{"compound": "Nb3Mo2Ir", "space_group": "Cmmm", "method": "DFT (r2SCAN)", "absolute value of the nuclear quadrupole coupling constant of iridium [MHz]": 473, "maximum iridium nuclear quadrupole resonance (NQR) frequency [MHz]": 237}
{"compound": "Nb2OsPtSn2", "space_group": "I-42d", "method": "DFT (r2SCAN)", "absolute value of the nuclear quadrupole coupling constant of osmium [MHz]": 50.3, "maximum osmium nuclear quadrupole resonance (NQR) frequency [MHz]": 25.2}
{"compound": "Ir2HfIn", "space_group": "I4/mmm", "method": "DFT (r2SCAN)", "absolute value of the nuclear quadrupole coupling constant of hafnium [MHz]": 410, "maximum hafnium nuclear quadrupole resonance (NQR) frequency [MHz]": 87.8}
{"compound": "Ba2Ag3AuBi4", "space_group": "P-4m2", "method": "r2SCAN+rVV10", "absolute value of the nuclear quadrupole coupling constant of gold [MHz]": 31.3, "maximum gold nuclear quadrupole resonance (NQR) frequency [MHz]": 15.7}
{"compound": "K2HgZn2H6", "space_group": "P-1", "method": "DFT (r2SCAN)", "absolute value of the nuclear quadrupole coupling constant of mercury [MHz]": 55.4, "maximum mercury nuclear quadrupole resonance (NQR) frequency [MHz]": 28.5}
{"compound": "Cu2HgSiTeS3", "space_group": "Cm", "method": "DFT (r2SCAN)", "absolute value of the nuclear quadrupole coupling constant of mercury [MHz]": 178, "maximum mercury nuclear quadrupole resonance (NQR) frequency [MHz]": 95.3, "quadrupole asymmetry parameter for silicon": 0.06}
{"compound": "BaCeAuSe2S", "space_group": "Cmcm", "method": "r2SCAN+rVV10", "absolute value of the nuclear quadrupole coupling constant of gold [MHz]": 96.2, "maximum gold nuclear quadrupole resonance (NQR) frequency [MHz]": 49.9}
{"compound": "CaLa3Ir2", "space_group": "Ibam", "method": "DFT (r2SCAN)", "absolute value of the nuclear quadrupole coupling constant of iridium [MHz]": 169, "maximum iridium nuclear quadrupole resonance (NQR) frequency [MHz]": 87.7}
{"compound": "SrIrIn3", "space_group": "Pnma", "method": "DFT (r2SCAN)", "absolute value of the nuclear quadrupole coupling constant of iridium [MHz]": 69.1, "maximum iridium nuclear quadrupole resonance (NQR) frequency [MHz]": 39.7}
{"compound": "NaAuThTe3", "space_group": "Cmcm", "method": "r2SCAN+rVV10", "absolute value of the nuclear quadrupole coupling constant of gold [MHz]": 61.3, "maximum gold nuclear quadrupole resonance (NQR) frequency [MHz]": 31.7}
{"compound": "LaAuGe2", "space_group": "Cmcm", "method": "DFT (r2SCAN)", "absolute value of the nuclear quadrupole coupling constant of gold [MHz]": 54.6, "maximum gold nuclear quadrupole resonance (NQR) frequency [MHz]": 29.1}
{"compound": "LaIrCd", "space_group": "Cmcm", "method": "DFT (r2SCAN)", "absolute value of the nuclear quadrupole coupling constant of iridium [MHz]": 478, "maximum iridium nuclear quadrupole resonance (NQR) frequency [MHz]": 263}